crystal, space group, case, method, remark, quadrupolar coupling constant of ⁹¹Zr [MHz], atomic spin population (Voronoi partitioning) [electrons]
monoclinic ZrO2, P21/c, "Al on Zr's site next to Hf on Zr's site, charge 0, spin 1/2, about C1 symmetry, nucleus: Zr with 7 O at 2.05 to 2.32 Å, 2.32 Å from the atom with the most spin", r2SCAN on HSE06 geometries, "a lower, rearranged state exists", -36.7, -0.012